Calculated properties

hexagonal NiPdSi(10-10) surface (P-62m), terminated by Pd over Si / r2SCAN / specific surface energy: 1.9 J m-2